DFT results

[LAK on r²SCAN geometries] low-density non-crystalline InGaZnO4 (mass density 4.75 g/cm³), O vacancy holding two H (charge +1; as H2; the missing O was bonded to 1 Ga and 2 Zn; nearest metals Ga at 1.8 Å, Zn at 2.6 Å, Zn at 2.8 Å, In at 3.1 Å and Ga at 3.7 Å) (remark: not checked against measurements; a learned potential made the glass; the structure isn't a minimum in HSE06; this form is never the stable one in HSE06): rms EPR linewidth ΔB_rms (whole pattern, In, Ga and H hyperfine structure) = 121.1 mT, rms EPR linewidth ΔB_rms (whole pattern, In, Ga and H hyperfine structure, top-contributing nucleus left out) = 3.9 mT, participation ratio (PR) of the spin density as a fraction of a roughly 170-atom cell = 0.025